Computed values

W2Rh9Zn (P4/mmm) was studied in DFT-PBEsol, where its formation energy from the elements equals -0.3 eV/atom. Within DFT-PBEsol, La2Cu3MnGe4 (C222) is found to have a near-Fermi-level density of states (DOS, window half-width ≈ 0.4 eV) of 0.439 states/eV per atom, a degree of spin polarisation around EF of -12.19 % and a largest single-site spin moment (m_max) of 3.345 μ_B.